Calculated properties

[DFT (PBE)] ErNi2B2 in C2/c: enthalpy of formation = -0.57 eV atom⁻¹
[SevenNet-l3i5 (machine-learned potential)] wurtzite cadmium(II) selenide (remark: without LO-TO splitting): top zone-centre optical mode = 171 cm^-1
[DFT (PBE)] double perovskite Ba2CaIrO6, uniaxially strained by +2.4% along [001], zero transverse strain (remark: not the ground state): nearest-neighbor distance averaged over all atoms = 2.195 Å, minimum first-shell distance around Ca = 2.277 Å, distance from Ca to its farthest first-shell neighbor = 2.353 Å
[DFT-LDA] NaLi5P2 in P3m1, no. 156, -2% biaxial strain parallel to (0001): calculated direct band gap = 1.417 eV
[DFT (PBEsol)] Co2AgSn in Fm-3m (remark: not the ground state): electronic density of states near the Fermi level (within about 0.2 eV) = 1.390 states/eV per atom, Fermi velocity averaged over the Fermi surface = 2.560 10⁵ m/s, spin polarization ratio near the Fermi energy = -65.85 %, maximum atom-resolved spin moment = 1.116 μB
[rev-vdW-DF2] NiZnPBr in R3m, no. 160: electronic density of states near the Fermi level (within about 0.2 eV) = 0.595 states/eV per atom, Fermi velocity averaged over the Fermi surface = 3.783 10⁵ m/s
[DFT (PBE)] WMoO6 in P4mm: volume per atom = 14.4 Å³ per atom
[DFT (PBE)] Al5GaP6 in P31m, no. 157: lowest optical phonon frequency at Γ (imaginary shown as negative) = 97.74 cm^-1
[r2SCAN meta-GGA] NiAs-type titanium(II) selenide in P63/mmc, no. 194: electronic density of states near the Fermi level (within about 0.2 eV) = 0.619 states/eV per atom, Fermi velocity averaged over the Fermi surface = 2.406 10⁵ m/s
[r2SCAN meta-GGA] K3As5O9 in P31m, no. 157: electron band mass = 0.66 mₑ
[rev-vdW-DF2] SnMoSe4 in P-3m1, no. 164: volume per atom = 23.1 Å³ per atom
[mBJ] LaLuSc2O6 in Pm (remark: doubtful): electron band mass = 3.01 mₑ
[DFT (PBE)] L1₀-ordered AuAg, +0.5% biaxial strain parallel to (100): electronic density of states near the Fermi level (within about 0.2 eV) = 0.247 states/eV per atom, Fermi velocity averaged over the Fermi surface = 11.47 10⁵ m/s, elastic strain energy = 0.491 meV per atom, mean in-plane normal stress in the tension-positive convention = 0.922 GPa
[DFT-LDA] ZrMo2Cr in P2/m, no. 10: electronic density of states near the Fermi level (within about 0.2 eV) = 0.766 states/eV per atom, Fermi velocity averaged over the Fermi surface = 4.902 10⁵ m/s
[DFT (PBE)] Ag5CuSn2 in Immm, no. 71, +2.4% biaxial strain parallel to (010): distance from Sn to its farthest first-shell neighbor = 3.699 Å, strain perpendicular to the (010) plane = -2.684 %
[r2SCAN+rVV10] ZrTaAlC in P-3m1, no. 164: electronic density of states near the Fermi level (within about 0.4 eV) = 0.339 states/eV per atom
[HSE06 hybrid DFT] berndtite (stannic sulfide) in P-3m1, no. 164, [1-100] axis strained uniaxially by -1%: calculated band gap = 1.90 eV [measured: unstrained SnS2 (2H, P-3m1): band gap 2.2 eV (indirect)]
[r2SCAN meta-GGA] HfCrN2 in P-6, no. 174 (remark: not the ground state; doubtful): enthalpy of formation = -1.00 eV atom⁻¹
[PET-OMat-S (machine-learned potential)] Nb5C2N3 in C2/m, no. 12 (remark: without LO-TO splitting): top zone-centre optical mode = 648 cm^-1
[PET-OMat-S (machine-learned potential)] LiInCo4Se8 in F-43m, no. 216: longitudinal wave speed c_L in a polycrystal = 3.872 km s⁻¹, polycrystalline transverse sound velocity = 1.655 km s⁻¹, Debye temperature (elastic) = 205.3 K
[PET-OMAD-S (machine-learned potential)] In3GaO6 in R3, -1.2% biaxial strain in the (0001) plane: elastic strain energy = 3.314 meV per atom, mean in-plane normal stress in the tension-positive convention = -3.812 GPa
[r2SCAN meta-GGA] MoReS2Te2, sheet (remark: doubtful): vacuum work function = 3.72 eV
[PET-OMat-S (machine-learned potential)] Fe5Co4Pd in P4/m, no. 83: volume per atom = 12.0 Å³ per atom
[WC] Heusler Co2FeGe (remark: doubtful): electronic density of states near the Fermi level (within about 0.2 eV) = 0.851 states/eV per atom, spin polarization ratio near the Fermi energy = -54.45 %